MnBO3 (C2/c), ion: Li, by: interstitial, directions: 1 by a learned potential (on structures that it relaxed and DFT didn't) → lowest barrier to long-range interstitial Li migration from a machine-learned interatomic potential 0.86 eV
alpha-Mg$_2$GeO$_4$, ion: Li, by: interstitial, directions: 1 by a learned potential (on structures that it relaxed and DFT didn't) → lowest barrier to long-range interstitial Li migration from a machine-learned interatomic potential 1.07 eV